First-principles data

Compound & Case & Method & Remark & Result \\
\hline
clean (110) surface of molybdenum & reaction Ru(acac)2(CO)2 → C12H13O6Ru* + H* (by C-H scission; Ru(acac)2(CO)2 = bis(acetylacetonato)dicarbonylruthenium), lateral cell area: 1.54 nm² & rev-vdW-DF2//r²SCAN+rVV10 & r2SCAN+rVV10 missed its lab check on barriers; a lower path may exist & transition-state energy relative to the separated reactants -4.42 eV \\
amorphous Si$_{3}$N$_{4}$ surface with 4.3 NH$_{2}$ nm⁻² and 4.3 NH nm⁻² & reaction [C6H5O]* + Ru(EtCp)2 → EtCp* + [C6H5O]Ru(EtCp) (Ru(EtCp)2 = bis(ethylcyclopentadienyl)ruthenium) at a full inhibitor layer of phenol (bound by phenol → C6H5O* + H*; 1.7 per nm²), lateral cell area: 1.16 nm² & rev-vdW-DF2//r²SCAN+rVV10 & not checked against measurements; from a constrained structure, not a true saddle; its edge-sharing tetrahedra may be unusually reactive; one patch of a glass that a learned potential made; the slab has a lower form & transition-state energy relative to the separated reactants 4.52 eV; activation energy from the adsorbed state 5.48 eV \\
clean TiN(100) & reaction Mo(CO)6 → Mo(CO)5* + CO* at a full inhibitor layer of ethanol (bound by EtOH → C2H5O* + ½ H2; 6.7 per nm²), lateral cell area: 1.78 nm² & optB88-vdW//r²SCAN+rVV10 & not checked against measurements; from a constrained structure, not a true saddle & transition-state energy relative to the separated reactants 1.45 eV; ΔE‡ shift of the TS level by the inhibitor (inhibited − uninhibited, best site on each) 2.27 eV \\
hydroxylated m-ZrO$_{2}$(-111) with 4.5 bridging OH/nm² & reaction O-[C5H13O2Si]* + MoCl5 → O-MoCl4* + [C5H13O2Si]Cl* at a full inhibitor layer of trimethoxy(propyl)silane (bound by Si(nPr)(OMe)3 + H* → SiC5H13O2* + CH4O; 2.3 per nm²), less one molecule per cell,, lateral cell area: 1.33 nm² & rev-vdW-DF2//r²SCAN+rVV10 & not checked against measurements; an unconfirmed saddle; other bonds change too & transition-state energy relative to the separated reactants -0.55 eV; activation energy from the adsorbed state 0.73 eV \\
amorphous HfO$_{2}$ with 6.7 OH per 100 Å² of surface & reaction O-H* + Hf(NMe2)4 → O-Hf(NMe2)3* + HNMe2 (Hf(NMe2)4 = tetrakis(dimethylamido)hafnium) at a full inhibitor layer of 1-octanethiol (bound by OctSH + OH* → C8H17S* + H2O; 4.2 per nm²), less one molecule per cell,, lateral cell area: 1.19 nm² & ωB97M-V//r²SCAN+rVV10 & not checked against measurements; an unconfirmed saddle; one patch of a glass that a learned potential made & transition-state energy relative to the separated reactants 1.07 eV; activation energy from the adsorbed state 1.88 eV; ΔE‡ shift of the TS level by the inhibitor (inhibited − uninhibited, best site on each) 3.20 eV \\
clean (110) surface of tungsten & reaction [C4H11O3P]* + Mo(cht)(CO)3 → [C4H11O3P]Mo(cht)(CO)2* + CO (Mo(cht)(CO)3 = tricarbonyl(cycloheptatriene)molybdenum) at a full inhibitor layer of butylphosphonic acid (bound by BuPO3H2 → PC4H10O3* + ½ H2; 5.4 per nm²), lateral cell area: 1.48 nm² & rev-vdW-DF2//r²SCAN+rVV10 & not checked against measurements; from a constrained structure, not a true saddle & transition-state energy relative to the separated reactants 6.01 eV; activation energy from the adsorbed state 6.57 eV \\
hydroxylated wurtzite ZnO(0001), with 5.6 bridging OH per nm² & reaction O-[C3H9Si]* + MoO2Cl2 → O-MoOCl2(O[C3H9Si])* at a full inhibitor layer of (dimethylamino)trimethylsilane (bound by SiMe3(NMe2) + H* → SiC3H9* + C2H7N; 2.8 per nm²), less one molecule per cell,, 1.44 nm² cell & HSE06-D3(BJ)//r²SCAN+rVV10 & not checked against measurements; an unconfirmed saddle; other bonds change too; the polar slab has an unscreened field & transition-state energy relative to the separated reactants -0.15 eV; activation energy from the adsorbed state 2.41 eV \\
amorphous SiO$_{2}$ with 4.1 OH per 100 Å² of surface & reaction O-[C3H9Si]* + TiI4 → O-TiI3* + [C3H9Si]I at a full inhibitor layer of (dimethylamino)trimethylsilane (bound by SiMe3(NMe2) + H* → SiC3H9* + C2H7N; 2.8 per nm²), less one molecule per cell,, lateral cell area: 1.45 nm² & ωB97M-V//r²SCAN+rVV10 & not checked against measurements; one patch of a glass that a learned potential made; the slab has a lower form & transition-state energy relative to the separated reactants 1.24 eV; activation energy from the adsorbed state 1.90 eV; final-state energy with products adsorbed, relative to reactants at infinite separation -0.38 eV; reaction energy from the separated reactants to the separated products -0.21 eV \\
clean (0001) surface of ruthenium & reaction Si(OH)(OtBu)3 → C12H27O4Si* + H* (by O-H scission; Si(OH)(OtBu)3 = tris(tert-butoxy)(hydroxy)silane) at a full inhibitor layer of aniline (bound by aniline → C6H6N* + ½ H2; 1.9 per nm²), lateral cell area: 1.57 nm² & r²SCAN+rVV10 & not checked against measurements & transition-state energy relative to the separated reactants -0.71 eV; activation energy from the adsorbed state 0.86 eV; ΔE‡ shift of the TS level by the inhibitor (inhibited − uninhibited, best site on each) 0.61 eV; final-state energy with products adsorbed, relative to reactants at infinite separation -1.67 eV \\
bare WC(0001), ending in W & reaction MoO2Cl2 → MoOCl* + O* + Cl* (in which further bonds part too), 0.88 nm² cell & r²SCAN+rVV10 & this method missed its lab check on barriers; a lower path may exist; a structure isn't fully relaxed; other bonds change too & transition-state energy relative to the separated reactants -3.18 eV \\
clean (111) surface of copper & reaction Ru(EtCp)(NC4H4) → C11H12NRu* + H* (by C-H scission; Ru(EtCp)(NC4H4) = (ethylcyclopentadienyl)(pyrrolyl)ruthenium) at a full inhibitor layer of butanethiol (bound by BuSH → C4H9S* + ½ H2; 6.1 per nm²), lateral cell area: 1.48 nm² & optB88-vdW//r²SCAN+rVV10 & not checked against measurements; a surface atom is drawn up, over an unknown barrier; from a constrained structure, not a true saddle & transition-state energy relative to the separated reactants 3.92 eV; activation energy from the adsorbed state 4.49 eV; ΔE‡ shift of the TS level by the inhibitor (inhibited − uninhibited, best site on each) 3.47 eV \\
pristine cubic TaN(100), distorted & reaction Mo(C6H6)2 → Mo(C6H6)* + C6H6*, lateral cell area: 1.54 nm² & rev-vdW-DF2//r²SCAN+rVV10 & r2SCAN+rVV10 missed its lab check on barriers; a structure isn't fully relaxed; from a constrained structure, not a true saddle; its electronic state is in doubt; the ideal slab's distortion is peculiar to this cell & transition-state energy relative to the separated reactants -0.90 eV \\
native-oxide model for ruthenium consisting of a disordered RuO$_{2}$ layer on Ru(0001) with 3.8 OH per square nanometre & reaction [C5H7O2]* + Ru(EtCp)2 → EtCp* + [C5H7O2]Ru(EtCp)* (Ru(EtCp)2 = bis(ethylcyclopentadienyl)ruthenium) at a full inhibitor layer of acetylacetone (enol) (bound by Hacac + OH* → C5H7O2* + H2O; 2.5 per nm²), less one molecule per cell,, lateral cell area: 1.57 nm² & rev-vdW-DF2//r²SCAN+rVV10 & not checked against measurements; from a constrained structure, not a true saddle; its electronic state is in doubt; one patch of a glass that a learned potential made & transition-state energy relative to the separated reactants 2.67 eV; activation energy from the adsorbed state 3.78 eV \\
bare NiAl(110) & reaction Ru(dmbd)(CO)3 → C9H9O3Ru* + H* (by C-H scission; Ru(dmbd)(CO)3 = tricarbonyl(2,3-dimethylbutadiene)ruthenium), 0.92 nm² cell & optB88-vdW//r²SCAN+rVV10 & r2SCAN+rVV10 missed its lab check on barriers; other bonds change too & transition-state energy relative to the separated reactants -0.07 eV \\
pristine C54-TiSi$_{2}$(001) & reaction Hf(MeCp)2Me(OMe) → Hf(MeCp)2(OMe)* + Me* (Hf(MeCp)2Me(OMe) = methoxo(methyl)bis(methylcyclopentadienyl)hafnium), lateral cell area: 1.57 nm² & optB88-vdW//r²SCAN+rVV10 & r2SCAN+rVV10 missed its lab check on barriers; the saddle may be that of another motion; the slab has a lower form & transition-state energy relative to the separated reactants -1.51 eV \\
bare Ir(111) & reaction [C4H9S]* + MoO2Cl2 → Cl* + [C4H9S]MoO2Cl at a full inhibitor layer of butanethiol (bound by BuSH → C4H9S* + ½ H2; 5.7 per nm²), 1.59 nm² cell & r²SCAN+rVV10 & not checked against measurements; from a constrained structure, not a true saddle; the top may be a constrained point on the way into the layer & transition-state energy relative to the separated reactants 1.47 eV \\
model native oxide of W: a-WO$_{3}$, 4.1 OH nm⁻² & reaction O-H* + MoO2Cl2 → O-MoO2Cl* + HCl at a full inhibitor layer of 3-hexyne (bound by hexyne + H* → C6H11*; 2.7 per nm²), less one molecule per cell,, lateral cell area: 1.46 nm² & HSE06-D3(BJ)//r²SCAN+rVV10 & not checked against measurements; one patch of a glass that a learned potential made; the top may be a constrained point on the way into the layer & transition-state energy relative to the separated reactants -0.26 eV; activation energy from the adsorbed state 0.50 eV; ΔE‡ shift of the TS level by the inhibitor (inhibited − uninhibited, best site on each) 0.06 eV \\